First-principles data

Mo3Ru2 [R-3m, No. 166] was studied in MS-B86bl (remark: doubtful: it includes the strain energy of another functional's geometry), where its E_form equals 0.25 eV/atom. SrSbAsO6 [P-31c, No. 163] was studied in PBEsol, where its speed of sound (longitudinal, polycrystalline) equals 5.901 km s⁻¹, its transverse elastic wave velocity in the polycrystal equals 3.221 km s⁻¹ and its Debye temperature from elastic wave velocities equals 448.6 K.